DFT results

Q: What does DFT-PBEsol give for the band of the Si-N stretch of NH2 bonded to Si (2 modes per cell) at the reacting site before the step N-H* + SiMe3(NMe2) → N-SiMe3* + HNMe2 on β-Si3N4(10-10) with 4.5 NH2/nm² and 4.5 NH/nm² (1.3 nm² supercell) (remark: not checked against measurements)?
A: The out-of-plane IR intensity per cell is 61 km/mol.